Computed values

1. Aurivillius-phase SrBi2Ta2O9 (Cmc21), Mg on Bi's site: HSE06 distance from the Mg atom to its nearest neighbour, O (charge +1) 1.99 Å, displacement of the Mg atom from the lattice site (charge +1) 0.46 Å, distance from the Mg atom to its nearest neighbour, O (charge -1) 1.98 Å, displacement of the Mg atom from the lattice site (charge -1) 0.42 Å